Crystal, Space group, Case, Theory, Calculated smallest direct gap [eV], measured
CdTeMoO₆, "P4̄2₁m, no. 113", "ultrathin sheet, layer count 1", HSE06@PBE, 4.767, "bulk CdTeMoO6 (tetragonal, P-421m): band gap 3.59 eV"